Computed values

La4Pt6O19 (space group I23, #197) by DFT (r2SCAN) => net spin moment with SOC 1.79 μB per formula unit
Ba2Ca4Bi3F2 (space group I4/mmm) by r²SCAN+rVV10 => net spin moment with SOC 0.92 μB per formula unit
Sc2Sn (space group Cmcm) by DFT (r2SCAN) => net spin moment with SOC 0.24 μB per formula unit
Cs4Tl2O (space group R-3m) by DFT (r2SCAN) => net spin moment with SOC 0.00 μB per formula unit
K6PaO6 (space group R-3, #148) by DFT (r2SCAN) => net spin moment with SOC 0.58 μB per formula unit
Na3Pu4O12 (space group P-1) by DFT (r2SCAN) => net spin moment with SOC 4.71 μB per formula unit
HfNi9Zn2 (space group P4/mmm) by DFT (r2SCAN) => net spin moment with SOC 2.97 μB per formula unit
Li3PuN3 (space group I4/mmm, #139) by DFT (r2SCAN) => net spin moment with SOC 0.94 μB per formula unit
RuIrS4 (space group P2_1/c, #14) by DFT (r2SCAN) => net spin moment with SOC 0.31 μB per formula unit
Pd4AgAu (space group P2/c) by DFT (r2SCAN) => net spin moment with SOC 0.00 μB per formula unit
La2AuGa (space group Amm2, #38) by DFT (r2SCAN) => net spin moment with SOC 0.06 μB per formula unit
Ag3SnI2F6 (space group C2/m, #12) by DFT (r2SCAN) => net spin moment with SOC 0.41 μB per formula unit
LiV2I6 (space group C2) by r²SCAN+U+rVV10 => net spin moment with SOC 5.01 μB per formula unit
La4Mn3Sb8 (space group I-42m, #121) by r²SCAN+rVV10 => net spin moment with SOC 4.72 μB per formula unit
Ag3Ni3PtO8 (space group C2/m, #12) by r²SCAN+U => net spin moment with SOC 3.03 μB per formula unit
Sc5Sb2 (space group Cmcm, #63) by DFT (r2SCAN) => net spin moment with SOC 0.36 μB per formula unit